{"compound": "CdTl2In2As4Se", "space_group": "R3m, #160", "method": "B3LYP+D3(BJ)", "remark": "doubtful: it includes the strain energy of another functional's geometry", "energy of mixing from CdIn4As4Se and CdTl4As4Se in the R3m structure [meV/atom]": 7.173}